Computed values

K4Ce3MnSe8 (space group R-3m) | r²SCAN+rVV10 | spin polarization of the current 100 %
monoclinic Ba6TeSe5 (space group C2/m) | r²SCAN+rVV10 | energy spacing of the two uppermost valence bands 0.00 eV
pyrite-type platinum dibismuthide (space group Pa-3) | r²SCAN+rVV10 | interband ε2 at 0.5 eV 63 | interband ε2 at 0.75 eV 40 | interband ε2 at 1 eV 41 | interband ε2 at 1.25 eV 48 | interband ε2 at 1.5 eV 43 | interband ε2 at 2 eV 36
CaAg4As2 (space group R-3m) | r2SCAN | first-neighbor distance r(Ag–As) 2.67 angstrom | first-neighbor distance r(Ca–As) 3.12 angstrom